Formula	Space group	Method	Result
Zr-Pd-Cu compound ZrPd₂Cu	Pmmn	GGA-PBEsol	lowest Γ-point phonon frequency excluding acoustic modes (imaginary reported as negative) 92.53 cm⁻¹
potassium thallium bromide K₂TlBr₃	Immm	GGA-PBEsol	lowest Γ-point phonon frequency excluding acoustic modes (imaginary reported as negative) 37.30 cm⁻¹; ⟨ε_∞⟩ 3.367; zero-frequency electronic refractive index (directional average) 1.835
VIrCoAl	F-43m	GGA-PBEsol	lowest Γ-point phonon frequency excluding acoustic modes (imaginary reported as negative) 183.2 cm⁻¹
Ru-Ir-Cu-Al compound RuIr₂Cu₂Al₄	I4̄m2	GGA-PBEsol	lowest Γ-point phonon frequency excluding acoustic modes (imaginary reported as negative) 55.91 cm⁻¹
tantalum niobium tungsten carbide Ta₂NbWC₄	P4mm	GGA-PBEsol	lowest Γ-point phonon frequency excluding acoustic modes (imaginary reported as negative) 104.4 cm⁻¹
yttrium scandium sulfide Y₄ScS₄	I4/m	GGA-PBEsol	lowest Γ-point phonon frequency excluding acoustic modes (imaginary reported as negative) 102.8 cm⁻¹
copper indium antimonide CuIn₆Sb₂	P6̄2m	GGA-PBEsol	lowest Γ-point phonon frequency excluding acoustic modes (imaginary reported as negative) 30.00 cm⁻¹
ordered Hf₁.₅Ti₀.₅Pd	P4mm	GGA-PBEsol	lowest Γ-point phonon frequency excluding acoustic modes (imaginary reported as negative) 66.24 cm⁻¹
W-Ru compound WRu₁₂	Im3̄	GGA-PBEsol	lowest Γ-point phonon frequency excluding acoustic modes (imaginary reported as negative) 97.78 cm⁻¹
barium cadmium antimonide Ba₂CdSb₂	Cmc2₁	GGA-PBEsol	lowest Γ-point phonon frequency excluding acoustic modes (imaginary reported as negative) 47.25 cm⁻¹
Ga2Al3P4As	Imm2	GGA-PBEsol	lowest Γ-point phonon frequency excluding acoustic modes (imaginary reported as negative) 73.72 cm⁻¹; ⟨ε_∞⟩ 9.495; zero-frequency electronic refractive index (directional average) 3.082
MgGa2	I4/mmm	GAM	lowest Γ-point phonon frequency excluding acoustic modes (imaginary reported as negative) 123.2 cm⁻¹